First-principles data

crystal & symmetry & case & functional & remark & result \\
\hline
bulk GaN (P63mc) in which oxygen occupies 2.78% of the nitrogen positions (impurity density 1.2×10²¹ cm⁻³) & - & periodic array of neutral dopants, at the undoped r2SCAN lattice, no spin-orbit coupling & r2SCAN & not checked against measurements & carrier group velocity at the Fermi surface divided by that of the pristine host band, corrected for the array's zone folding 0.99; retained spectral weight (unfolded band, Fermi surface) 87 %; O contribution to the band at the Fermi level 4.0 %; percentage contribution of the replaced atom to the undoped band at the Fermi level 1.8 % \\
pyridine adsorbed on Ru(0001), with a quarter layer of O in hcp hollows (2×2) & - & coverage 0.99 per nm², intact & RPA@PBEsol//r²SCAN+rVV10 & not checked against measurements & electronic adsorption energy ΔE$_{ads}$, exothermic negative -1.35 eV \\
reaction AlH3(N(CH3)3)* → AlH2(N(CH3)3)* + H* on Al/Ni-terminated NiAl(110) precovered with 1.8 (Cp) per nm² & - & 1.64 nm² cell & harmonic transition-state theory on optB88-vdW//rev-vdW-DF2 & the same calculation in rev-vdW-DF2 missed its lab check on clean surfaces' barriers; may be too fast, as any rise to the separated fragments isn't counted & decadic logarithm of the forward rate coefficient in s⁻¹ at 200 °C 11.3; decadic logarithm of the forward rate coefficient in s⁻¹ at 300 °C 11.7; decadic logarithm of the forward rate coefficient in s⁻¹ at 400 °C 11.9; log₁₀ of the reaction probability per gas-surface collision at 300 °C, without blocking by the layer 0.0 \\
bare Cu(111) & - & one impact of a neutral 50 eV Ar atom, incident along the normal, aimed at a point 0.1 Å from the middle of the widest gap between the top atoms, on a line that passes 1.36 Å from Cu at the top and 1.47 Å from Cu at the top, slab at 0 K, depths below the host's highest atom, negative above it & r²SCAN molecular dynamics & one trajectory, not a mean & projectile KE after 0.8 fs 50.03 eV; projectile KE after 5 fs 49.93 eV; projectile KE after 9.2 fs 49.55 eV; projectile KE after 13.4 fs 47.96 eV; projectile KE after 17.8 fs 42.09 eV; projectile KE after 21.6 fs 30.05 eV \\
zinc-blende Si$_{0.5}$Ge$_{0.5}$ & F$\bar{4}$3m, No. 216 & B$_{\mathrm{i}}$ defect, an ordered alloy, net spin 1 μB at charge 0 and 0 μB at charge -1, in a metastable form at charge -1 & DD-r²SCAN & one charge is never the lowest (negative U); a lower electronic state was found; such values missed their lab check & luminescence band width at 0 K for capture of a hole by the defect with charge -1 0.12 eV \\
SrCu$_{2}$Ga & R$\bar{3}$m, No. 166 & averaged over orientations, single crystal with fully diffuse surfaces & r²SCAN with spin–orbit coupling + a Boltzmann size-effect model & not checked against measurements; its bulk resistivity comes from a calculation that missed its lab check & ρ$_{film}$ (5 nm, 295 K) 62.2 μΩ cm; ρ$_{film}$ (10 nm, 295 K) 48.2 μΩ cm; ρ$_{film}$ (20 nm, 295 K) 40.8 μΩ cm; ρ$_{film}$ (50 nm, 295 K) 36.4 μΩ cm \\
Cu3Al & Pmmn & jump of one host Cu atom into a neighboring Cu vacancy, 2.56 Å jump with fractional vector 0, 0.5, 0, from the 4e Cu site to an equivalent one, with the a axis shorter than b & RPBE & not checked against measurements & migration barrier 0.59 eV \\
clean (110) surface of molybdenum & - & MoCl5 adsorbed on a full inhibitor layer of butylphosphonic acid (bound by BuPO3H2 → PC4H10O3* + ½ H2; 5.9 per nm²), 1.54 nm² cell & transition-state theory on optB88-vdW//r²SCAN+rVV10 & not checked against measurements; each molecule is taken to wait as the bound ion; the adsorbed precursor is ionized, so this holds only at about one per cell; with estimated vibrations & Arrhenius desorption activation energy of the intact molecule at 400 °C 1.38 eV; decadic logarithm of the molecular desorption rate constant in s⁻¹ at 250 °C 3.5; decadic logarithm of the molecular desorption rate constant in s⁻¹ at 400 °C 6.5; decadic logarithm of the molecular desorption rate constant in s⁻¹ at 550 °C 8.4 \\